* MgYSc2Cu4 (R-3m): HSE N(E) within ~0.4 eV of E_F 0.519 states/eV per atom
* MnCoZn2 (P4mm), neutral Co vacancy, 32-atom cell: r²SCAN average displacement of first-nearest-neighbor atoms away from the defect site -0.010 Å, maximum change in position of a host atom 0.197 Å